| compound | case | theory | remark | result |
|---|---|---|---|---|
| gaseous Mo(vtms)(CO)5 | name: pentacarbonyl(vinyltrimethylsilane)molybdenum | r2SCAN-D4//ωB97X-D3(BJ) | not checked against measurements | IP_vert 8.01 eV; adiabatic ionisation potential (AIP) 7.82 eV; adiabatic EA (anion relaxes to weakly associated fragments) 1.12 eV; anion VDE (anion is a weakly bound complex of fragments) 2.21 eV |
| InP(111)A-2×2, otherwise clean | reaction AsH2C(CH3)3(g) + Cl* → AsHC(CH3)3* + HCl(g) (exchange with a surface group; the molecule's H atom bonds to the surface group's Cl atom, and the rest of the molecule stays on the surface) at a surface In atom, neighbouring P atom carrying H, lateral cell area 1.80 nm² | HSE06-D3(BJ)//r2SCAN+rVV10 | not checked against measurements | precursor-state adsorption energy before reaction (negative = bound) -1.11 eV; reaction energy after desorption of the gaseous product, relative to the separated reactants 0.52 eV; reaction energy excluding product desorption (separated reactants to adsorbed products) 0.23 eV; energy of desorption of the gaseous product 0.29 eV |
| post-reactive complex for Sn(CH3)4 + AlCl3 → Sn(CH3)3Cl + Al(CH3)Cl2 (ligand exchange, gas phase) | S = 0 | ωB97M-V//ωB97X-D3(BJ) | not checked against measurements | ΔH(298 K) relative to separated reactants -69.0 kJ mol⁻¹ |
| RuO$_{4}$ on the unhydroxylated clean wz-ZnO(10$\bar{1}$0) surface | molecular adsorption, coverage 0.75 nm⁻² | r2SCAN+rVV10 | not checked against measurements; the gap nearly closes, so it's sensitive to the cell and method | E$_{ad}$ (negative values indicate attraction to the surface) -1.30 eV |